Simulation summary

MACE-MPA-0 (machine-learned potential) predicts that CuAuLi<sub>8</sub> intermetallic (I4<sub>1</sub>/a, no. 88) has an energy of mixing from AuLi4 and CuLi4 in the I4/m structure of -0.101 meV/atom.